Simulation summary

At the r2SCAN+rVV10//rev-vdW-DF2 level, the reaction TiF4(g) + 12 SiH2Cl2(g) → TiSi2(s) + 8 SiHCl3(g) + 2 SiF2(g) + 8 H2(g), per TiF4 consumed (remark: this method missed its lab check, putting depositions too far uphill) shows an E_elec(products) − E_elec(reactants) of 1.86 eV, a ΔG at 200 °C with each gas at 1 bar of -0.76 eV, a ΔG at 300 °C with each gas at 1 bar of -1.23 eV and a ΔG at 400 °C with each gas at 1 bar of -1.71 eV. According to transition-state theory on rev-vdW-DF2//r2SCAN+rVV10, (2,4-dimethylpentadienyl)(ethylcyclopentadienyl)ruthenium adsorbed on a full inhibitor layer of acetic acid (bound by AcOH → C2H3O2* + ½ H2; 5.6 per nm²), less one molecule per cell, on clean TiN (100) facet (1.78 nm² cell) (remark: not checked against measurements; with estimated vibrations) has a molecular desorption activation energy from the local Arrhenius slope at 250 °C of 0.90 eV, a common logarithm of k_des in s⁻¹ for the molecularly adsorbed species leaving intact at 150 °C of 8.2, a common logarithm of k_des in s⁻¹ for the molecularly adsorbed species leaving intact at 250 °C of 10.3 and a common logarithm of k_des in s⁻¹ for the molecularly adsorbed species leaving intact at 350 °C of 11.6. According to rev-vdW-DF2, I in place of one Si atom 2.5 Å below the Ni/Si-terminated NiSi(111) surface (axes b < a < c) has a vertical position of I above the clean surface's outermost atoms of -2.28 angstrom, a deviation of the iodine atom from the regular lattice position of 0.23 angstrom, an I–Ni nearest-neighbour distance of 2.48 angstrom, an I–Si nearest-neighbour distance of 2.94 angstrom, a q_Bader(I) of 0.05 e and a greatest distance moved by a host atom of 0.44 angstrom. According to ωB97M-V//r2SCAN+rVV10, the reaction [C2H3O2]* + HfI4 → I* + [C2H3O2]HfI3 at a full inhibitor layer of acetic acid (bound by AcOH + OH* → C2H3O2* + H2O; 3.4 per nm²), less one molecule per cell, on amorphous SiO2 with 4.1 OH/nm² (1.45 nm² cell) (remark: not checked against measurements; one patch of a glass that a learned potential made; the slab has a lower form) has an apparent barrier (transition state vs. separated reactants) of 0.10 eV, an activation barrier from the adsorbed state of 1.68 eV and a ΔE, separated reactants → separated products of 0.25 eV. According to ωB97M-V//ωB97X-D3(BJ), gaseous TiCl3Br (name: bromotrichlorotitanium) has an E(cation//cation) − E(cation//neutral) of -0.44 eV and an anion relaxation energy (E_relaxed − E_neutral geometry) of -0.54 eV. At the rev-vdW-DF2 level, an ordered monolayer of the phosphonic acid C2H7O3P (R-PO(OH)2 → RPO3H* + H*, R = ethyl, H* on a surface anion) on unmodified ZrO2(-111) in the monoclinic phase (4.51 molecules per nm², 2 per cell) (remark: this kind of calculation missed its lab check; a proton has passed between the heads, so the equation gives their average form) shows a SAM thickness (uncoated surface's top atom to molecules' top atom, H atoms excluded) of 4.8 angstrom. At the DFT-LDA level, wurtzite AlN alloyed with Gd at 8.33% of the cation sites ((0001) film at +3% biaxial strain, one quasi-random Al44Gd4N48 cell) (remark: not checked against measurements) shows a basal-plane static dielectric constant at fixed strain of 9.46 and a static dielectric constant along c at fixed strain of 11.73. At the ωB97X-D3(BJ) level, the reactant complex (RC) for the abstraction ZnCl2(g) + H(g) → ZnCl(g) + HCl(g) (doublet) shows a r(Zn–Cl) of the scissile bond of 2.10 angstrom, a MBO of the Zn–Cl bond that breaks in the reaction of 1.08, a separation of the hydrogen and chlorine atoms between which the reaction forms a bond of 3.05 angstrom and a bond order (Mayer) of the H–Cl bond formed on going from reactants to products of 0.02. At the transition-state theory on optB88-vdW//r2SCAN+rVV10 level, GaCl3 adsorbed on a full inhibitor layer of (dimethylamino)trimethylsilane (bound by SiMe3(NMe2) + H* → SiC3H9* + C2H7N; 2.7 per nm²), less one molecule per cell, on amorphous Al2O3 with 7.2 OH/nm² (1.11 nm² cell, gas at 10 Pa) (remark: not checked against measurements; one patch of a glass that a learned potential made; the slab has a lower form; with estimated vibrations) shows a log10 θ_mol,eq (fractional, non-reactive) at 250 °C of 0.0. According to harmonic transition-state theory on r2SCAN+rVV10//rev-vdW-DF2, HCOOH* → HCOO* + H* on Mo(110) already carrying 10.7 × 10¹⁴ F adatoms/cm² (1.12 nm² cell) (remark: the same calculation in rev-vdW-DF2 missed its lab check on clean surfaces' barriers; the layer rearranges into a higher form than its reference, and a lower one may exist; the layer has a lower arrangement that the search missed; the barrier may be too high, as the path starts above the reactants' lowest state) has a log10 of the forward rate constant in s⁻¹ at 200 °C of 5.0, a log10 of the forward rate constant in s⁻¹ at 300 °C of 6.6, a log10 of the forward rate constant in s⁻¹ at 400 °C of 7.7 and a log10 of the reverse reaction rate per site in s⁻¹ at unit coverages and 300 °C of -3.5. According to r2SCAN+rVV10, the polar Pca2₁ phase of Hf0.5Zr0.5O2 with 12.5 cat.% Te (stress-free, one quasi-random Hf14Zr14Te4O64 cell) (remark: not checked against measurements) has a calculated energy band gap (counting any defect levels) of 3.40 eV. According to r2SCAN meta-GGA, the Σ41 (910)[001] symmetric tilt grain boundary in fcc Ir (remark: not checked against measurements) has a separation energy per unit area with respect to the crystal's relaxed free surfaces of 4.68 J m-2 and a work of cohesion of the perfect crystal across the grain-boundary planes of 6.52 J m-2.